Simulation summary

When a Zn atom (bonded to 4 O; 2.87 Å from the defect) at an O vacancy holding two H (charge 0; as two H on metals; the missing O was bonded to 2 In, 1 Ga and 1 Zn; nearest metals Ga at 1.7 Å, Zn at 2.0 Å, In at 2.2 Å, In at 2.6 Å and Zn at 3.3 Å) in melt-quenched amorphous InGaZnO4 (quench rate 3 K/ps) is calculated with r²SCAN (remark: not checked against measurements; a learned potential made the glass; with the core hole its sign may differ), the initial-state ΔBE(Zn 1s) vs. the Zn mean in the defect-free film is -0.08 eV and the change in the atom's initial-state Zn 1s binding energy on introducing the defect is 0.11 eV.